Computed values

zinc-blende ZnSe in F-43m, vacancy of Se next to interstitial H, charge +1
functional: r2SCAN meta-GGA
remark: such values missed their lab check, which had only other elements
Zn 2p binding-energy shift from the defect-free crystal in the initial-state approximation (average of 2 atoms 4.4 Å from the defect center): 0.21 eV